4H-SiC in P6_3mc, Fe substituting for C (Fe_C), 4H polytype, quasi-cubic (k) C site, q = +1, 1 unpaired electron, Fe relaxed off-site into an interstitial-plus-vacancy-like configuration, no free-carrier scattering, 1×10²⁰ cm⁻³ | r2SCAN + T-matrix and Boltzmann transport (remark: this method missed its lab check on dopants that give free carriers; the defect's scattering is probably a little low; leaves out scattering by the defect's spin or reorientation; may not be converged in the phonon mesh) | lattice thermal conductivity perpendicular to the c axis at room temperature: 151 W/m-K | lattice contribution to the thermal conductivity in the c direction at room temperature: 138 W/m-K
rutile SnO2, Be substituting for Sn (Be_Sn), charge state -2, off-center Be, free-carrier scattering neglected, defect concentration 1×10²⁰ cm⁻³, directionally averaged | HSE06 (partly with r2SCAN force constants) + T-matrix and Boltzmann transport (remark: the same calculation in r2SCAN missed its lab check on dopants that give free carriers; the defect's scattering is probably a little low) | lattice thermal conductivity at room temperature with defect scattering from force-constant changes only: 26.2 W/m-K
α-Al2O3 in R-3c, V on Al's site, charge +2, no free-carrier scattering, averaged over directions | PBEsol (partly with r2SCAN force constants) + T-matrix and Boltzmann transport (remark: the same calculation in r2SCAN missed its lab check on dopants that give free carriers; the defect's scattering is probably a little low) | phononic thermal conductivity at room temperature with 1 × 10¹⁷ defects per cubic centimeter: 36.5 W/m-K | κ_lat(300 K) at a defect concentration of 1×10¹⁸ cm⁻³: 36.4 W/m-K | κ_lat(300 K) at a defect concentration of 1×10¹⁹ cm⁻³: 35.5 W/m-K | lattice heat conductivity for 1 × 10²⁰ defects per cubic centimetre at room temperature: 29.9 W/m-K | lattice thermal conductivity (LTC) with 1 × 10^21 defects/cm^3 at room temperature: 17.5 W/m-K
MgO, interstitial Fe atom (Fe_i), +3 charge state with 5 unpaired e⁻, excluding scattering by free carriers | PBEsol (partly with r2SCAN force constants) + T-matrix and Boltzmann transport (remark: the same calculation in r2SCAN missed its lab check on dopants that give free carriers; the defect's scattering is probably a little low; leaves out scattering by the defect's spin or reorientation) | phononic thermal conductivity at room temperature with 1 × 10¹⁷ defects per cubic centimeter: 54.1 W/m-K | κ_lat(300 K) at a defect concentration of 1×10¹⁸ cm⁻³: 53.4 W/m-K | κ_lat(300 K) at a defect concentration of 1×10¹⁹ cm⁻³: 48.2 W/m-K | lattice heat conductivity for 1 × 10²⁰ defects per cubic centimetre at room temperature: 29.3 W/m-K | lattice thermal conductivity (LTC) with 1 × 10^21 defects/cm^3 at room temperature: 11.1 W/m-K
monoclinic HfO2 in P21/c, interstitial F, charge -1, no free-carrier scattering, 1e20 defects/cm³, axes a < b < c | HSE06 (partly with r2SCAN force constants) + T-matrix and Boltzmann transport (remark: the same calculation in r2SCAN missed its lab check on dopants that give free carriers; the defect's scattering is probably a little low; the host's anharmonic force constants fit less well than usual) | lattice thermal conductivity along the a axis at room temperature: 10.9 W/m-K | κL along b at room temperature: 11.6 W/m-K | phonon thermal conductivity normal to the (001) plane at room temperature: 9.35 W/m-K
α-Ga2O3, Mn substituting for Ga (Mn_Ga), defect conc. 1E20/cm3, q = +1, 3 unpaired e⁻, excl. free-carrier scattering | HSE06 (partly with r2SCAN force constants) + T-matrix and Boltzmann transport (remark: the same calculation in r2SCAN missed its lab check on dopants that give free carriers; the defect's scattering is probably a little low; leaves out scattering by the defect's spin or reorientation) | lattice thermal conductivity perpendicular to the c axis at room temperature: 13.7 W/m-K | lattice contribution to the thermal conductivity in the c direction at room temperature: 15.1 W/m-K
GaInZnO4 in R3m, Co substituting for In (Co_In), ordered model, q = +1, 1 unpaired electron(s), no phonon–free-carrier scattering, 1×10²⁰ cm⁻³ defects, direction-averaged | PBEsol (partly with r2SCAN force constants) + T-matrix and Boltzmann transport (remark: the same calculation in r2SCAN missed its lab check on dopants that give free carriers; the defect's scattering is probably a little low; leaves out scattering by the defect's spin or reorientation; the change in the bonds probably reaches beyond the atoms calculated; the real, disordered material conducts heat much less well; sensitive to a small gap between the defect's levels) | lattice thermal conductivity at room temperature with defect scattering from force-constant changes only: 20.3 W/m-K
wurtzite AlN in P63mc, Si on N's site, charge +1, 2 unpaired electrons, no free-carrier scattering, 1e20 defects/cm³ | r2SCAN + T-matrix and Boltzmann transport (remark: this method missed its lab check on dopants that give free carriers; the defect's scattering is probably a little low; leaves out scattering by the defect's spin or reorientation) | lattice thermal conductivity perpendicular to the c axis at room temperature: 88.8 W/m-K | lattice contribution to the thermal conductivity in the c direction at room temperature: 97.9 W/m-K
GaSb, interstitial Mg atom (Mg_i), defect charge +2, concentration 1e20 cm⁻³, carrier-phonon scattering not included | r2SCAN + T-matrix and Boltzmann transport (remark: this method missed its lab check on dopants that give free carriers; the defect's scattering is probably a little low) | lattice thermal conductivity κL at room temperature with the defect modeled as a massless force-constant perturbation: 29.4 W/m-K
c-In2O3, Zn substituting for In (Zn_In), C2-symmetric In site, neutral, 1 unpaired electron, 1×10²⁰ defects cm⁻³ | r2SCAN + T-matrix and Boltzmann transport (remark: this method missed its lab check; leaves out scattering by the defect's spin or reorientation; the change in the bonds probably reaches beyond the atoms calculated; sensitive to a small gap between the defect's levels) | phonon thermal conductivity at room temperature with mean free paths limited to 20 nm by boundary scattering: 3.58 W/m-K | phonon thermal conductivity at room temperature with mean free paths limited to 100 nm by boundary scattering: 5.91 W/m-K | phonon thermal conductivity at room temperature with mean free paths limited to 1000 nm by boundary scattering: 9.93 W/m-K
GaAs, Au substituting for Ga (Au_Ga), charge state 0, 2 unpaired spins, defect concentration 1e20 cm⁻³ | PBEsol (partly with r2SCAN force constants) + T-matrix and Boltzmann transport (remark: the same calculation in r2SCAN missed its lab check; leaves out scattering by the defect's spin or reorientation; rough, as its electronic state depends on the k-points) | κL (300 K, defect mass perturbation only): 22.1 W/m-K | lattice thermal conductivity at room temperature with defect scattering from force-constant changes only: 18.1 W/m-K
diamond (C), substitutional Ru (Ru_C), charge state +1, 1 unpaired electron, free-carrier scattering neglected, defect concentration 1 × 10²⁰ cm⁻³ | r2SCAN + T-matrix and Boltzmann transport (remark: this method missed its lab check on dopants that give free carriers; leaves out scattering by the defect's spin or reorientation; rough, as its electronic state depends on the k-points; sensitive to a small gap between the defect's levels) | κL (300 K, defect mass perturbation only): 546 W/m-K | lattice thermal conductivity at room temperature with defect scattering from force-constant changes only: 685 W/m-K
m-ZrO2, Si substituting for Zr (Si_Zr), charge state 0, Si displaced off the lattice site, defect density 1×10^20 cm^-3, lattice axes ordered a < b < c | r2SCAN + T-matrix and Boltzmann transport (remark: this method missed its lab check; the host's anharmonic force constants fit less well than usual) | lattice thermal conductivity along the a axis at room temperature: 8.46 W/m-K | κL along b at room temperature: 9.70 W/m-K | phonon thermal conductivity normal to the (001) plane at room temperature: 7.58 W/m-K
Si, substitutional Te (Te_Si), charge q = 0, n_def = 1×10²⁰ cm⁻³ | HSE06 (partly with r2SCAN force constants) + T-matrix and Boltzmann transport (remark: the same calculation in r2SCAN missed its lab check; rough, as its electronic state depends on the k-points; the force constants are rough) | phonon thermal conductivity at room temperature with mean free paths limited to 20 nm by boundary scattering: 12.8 W/m-K | phonon thermal conductivity at room temperature with mean free paths limited to 100 nm by boundary scattering: 22.2 W/m-K | phonon thermal conductivity at room temperature with mean free paths limited to 1000 nm by boundary scattering: 30.8 W/m-K
GaN, Pt substituting for Ga (Pt_Ga), charge state -1, 2 unpaired electrons, free-carrier scattering neglected, defect concentration 1 × 10²⁰ cm⁻³, directionally averaged | PBEsol (partly with r2SCAN force constants) + T-matrix and Boltzmann transport (remark: the same calculation in r2SCAN missed its lab check on dopants that give free carriers; the defect's scattering is probably a little low; leaves out scattering by the defect's spin or reorientation) | lattice thermal conductivity at room temperature with defect scattering from force-constant changes only: 72.7 W/m-K
zincblende GeSi, Co substituting for Ge (Co_Ge), ordered host, defect in charge state 0, spin 2S = 1 | r2SCAN + T-matrix and Boltzmann transport (remark: this method missed its lab check; leaves out scattering by the defect's spin or reorientation; rough, as its electronic state depends on the k-points; the real, disordered material conducts heat much less well) | phononic thermal conductivity at room temperature with 1 × 10¹⁷ defects per cubic centimeter: 125 W/m-K | κ_lat(300 K) at a defect concentration of 1×10¹⁸ cm⁻³: 110 W/m-K | κ_lat(300 K) at a defect concentration of 1×10¹⁹ cm⁻³: 75.9 W/m-K | lattice heat conductivity for 1 × 10²⁰ defects per cubic centimetre at room temperature: 32.6 W/m-K | lattice thermal conductivity (LTC) with 1 × 10^21 defects/cm^3 at room temperature: 9.70 W/m-K
AlSb in F-43m, Co on Al's site, charge -1, 3 unpaired electrons, no free-carrier scattering, 1e20 defects/cm³ | r2SCAN + T-matrix and Boltzmann transport (remark: this method missed its lab check on dopants that give free carriers; leaves out scattering by the defect's spin or reorientation) | κL (300 K, defect mass perturbation only): 53.1 W/m-K
ZnTe, vacant Zn lattice site, defect charge -2, concentration 1e20 cm⁻³, carrier-phonon scattering not included | PBEsol (partly with r2SCAN force constants) + T-matrix and Boltzmann transport (remark: the same calculation in r2SCAN missed its lab check on dopants that give free carriers; the defect's scattering is probably a little low; a lower structure may have been missed; this charge state may not be the stable one) | phonon thermal conductivity at room temperature with mean free paths limited to 20 nm by boundary scattering: 2.19 W/m-K | phonon thermal conductivity at room temperature with mean free paths limited to 100 nm by boundary scattering: 3.98 W/m-K | phonon thermal conductivity at room temperature with mean free paths limited to 1000 nm by boundary scattering: 7.23 W/m-K
ZnO, Pd substituting for Zn (Pd_Zn), charge state +1, 3 unpaired electrons, free-carrier scattering neglected, defect concentration 1 × 10²⁰ cm⁻³, directionally averaged | r2SCAN + T-matrix and Boltzmann transport (remark: this method missed its lab check on dopants that give free carriers; the defect's scattering is probably a little low; leaves out scattering by the defect's spin or reorientation) | phonon thermal conductivity at room temperature with mean free paths limited to 20 nm by boundary scattering: 9.20 W/m-K | phonon thermal conductivity at room temperature with mean free paths limited to 100 nm by boundary scattering: 16.1 W/m-K | phonon thermal conductivity at room temperature with mean free paths limited to 1000 nm by boundary scattering: 23.9 W/m-K
InN, W substituting for In (W_In), q = +3, defect density 1×10²⁰ cm⁻³, without phonon-carrier scattering, orientational average | PBEsol (partly with r2SCAN force constants) + T-matrix and Boltzmann transport (remark: the same calculation in r2SCAN missed its lab check on dopants that give free carriers; from a small supercell, whose images affect the defect strongly; the host's gap nearly or wholly closes in this functional) | κL (300 K, defect mass perturbation only): 77.8 W/m-K
ZnSe, vacant Zn lattice site, q = -2, without phonon-carrier scattering | HSE06 (partly with r2SCAN force constants) + T-matrix and Boltzmann transport (remark: the same calculation in r2SCAN missed its lab check on dopants that give free carriers; the defect's scattering is probably a little low; a lower structure may have been missed; this charge state may not be the stable one) | phononic thermal conductivity at room temperature with 1 × 10¹⁷ defects per cubic centimeter: 17.5 W/m-K | κ_lat(300 K) at a defect concentration of 1×10¹⁸ cm⁻³: 17.3 W/m-K | κ_lat(300 K) at a defect concentration of 1×10¹⁹ cm⁻³: 15.8 W/m-K | lattice heat conductivity for 1 × 10²⁰ defects per cubic centimetre at room temperature: 10.4 W/m-K | lattice thermal conductivity (LTC) with 1 × 10^21 defects/cm^3 at room temperature: 4.30 W/m-K
Ge, substitutional I (I_Ge), q = +1, without phonon-carrier scattering | PBEsol (partly with r2SCAN force constants) + T-matrix and Boltzmann transport (remark: the same calculation in r2SCAN missed its lab check on dopants that give free carriers; rough, as it's largely extrapolated to long waves; rough, as its electronic state depends on the k-points; the host's gap nearly or wholly closes in this functional; the force constants are rough) | lattice thermal conductivity (LTC) with 1 × 10^21 defects/cm^3 at room temperature: 7.89 W/m-K
cubic BP, interstitial N atom (N_i), q = -1, without phonon-carrier scattering | PBEsol (partly with r2SCAN force constants) + T-matrix and Boltzmann transport (remark: the same calculation in r2SCAN missed its lab check on dopants that give free carriers; may not be converged in the phonon mesh; from a small supercell, whose images affect the defect strongly; rough, as an atom is too loosely held to be harmonic) | phononic thermal conductivity at room temperature with 1 × 10¹⁷ defects per cubic centimeter: 495 W/m-K | κ_lat(300 K) at a defect concentration of 1×10¹⁸ cm⁻³: 487 W/m-K | κ_lat(300 K) at a defect concentration of 1×10¹⁹ cm⁻³: 430 W/m-K | lattice heat conductivity for 1 × 10²⁰ defects per cubic centimetre at room temperature: 261 W/m-K | lattice thermal conductivity (LTC) with 1 × 10^21 defects/cm^3 at room temperature: 97.0 W/m-K
BN in F-43m, interstitial C atom (C_i), charge state -1, 1 unpaired electron, free-carrier scattering neglected, defect concentration 1 × 10²⁰ cm⁻³ | HSE06 (partly with r2SCAN force constants) + T-matrix and Boltzmann transport (remark: the same calculation in r2SCAN missed its lab check on dopants that give free carriers; the defect's scattering is probably a little low; leaves out scattering by the defect's spin or reorientation; from a small supercell, whose images affect the defect strongly) | lattice thermal conductivity κL at room temperature with the defect modeled as a massless force-constant perturbation: 440 W/m-K
β-Si3N4, interstitial C atom (C_i), q = -2, w/o free-carrier scattering, directional avg. | PBEsol (partly with r2SCAN force constants) + T-matrix and Boltzmann transport (remark: the same calculation in r2SCAN missed its lab check on dopants that give free carriers; the defect's scattering is probably a little low; rough, as it's largely extrapolated to long waves; this method makes the pure crystal's conductivity far too high) | lattice thermal conductivity (LTC) with 1 × 10^21 defects/cm^3 at room temperature: 25.6 W/m-K
AlAs, Ta substituting for Al (Ta_Al), defect charge +2, concentration 1e20 cm⁻³, carrier-phonon scattering not included | r2SCAN + T-matrix and Boltzmann transport (remark: this method missed its lab check on dopants that give free carriers) | κL (300 K, defect mass perturbation only): 32.9 W/m-K